DFT results

[r2SCAN meta-GGA] BaPb₃ in #166: cell volume per atom = 34.3 A^3/atom
[DFT (PBE)] MnNi₃C₃ in #62: cell volume per atom = 9.6 A^3/atom
[revPBE+D3(BJ)] Hg₂BiCl in #160: heat of formation = -0.06 eV per atom
[DFT (PBEsol)] ZnIn₂SiO₆ in #148, biaxial ε∥ = +3%, (0001) plane: calculated E_gap = 1.12 eV
[r2SCAN meta-GGA] Nb₂CSi in #166, pressurized to 15 GPa: cell volume per atom = 13.3 A^3/atom
[rev-vdW-DF2] ordered Cd₀.₅Zn₀.₅Cl₂, nanosheet: E_vac − E_VBM = 8.06 eV
[HSEsol] HfWTe₄ in #10: calculated E_gap = 0.00 eV
[r2SCAN+rVV10] Al₂B₄N₅P in #8, pressurized to 0.5 GPa: distance from Al to its farthest first-shell neighbor = 1.851 Å, (V − V0)/V0 = -1.403 %